| Formula | Symmetry | Method | Result |
|---|---|---|---|
| YCu | Pm-3m | WC | D(E) averaged from about 0.2 eV below to about 0.2 eV above EF 0.580 states/eV per atom; mean Fermi speed 5.843 10⁵ m/s |
| Fe5GeNiSn | Amm2 | TPSS | calculated electronic band gap 0.0 eV |